crystal, case, method, remark, defect level (+2/+1) above EV of 4H-SiC [eV]
C dangling bond (backed by three Si) with added NH2 near the interface of SiO2 on the polar faces of 4H-SiC, "0.9 Å inside 4H-SiC from interface 2, SiO₂/4H-SiC on the (0001̄) C face", DFT (r2SCAN), one site in one model; one charge is only metastable; a lower structure may be missing; the same calculation in HSE06 missed its lab check, -0.26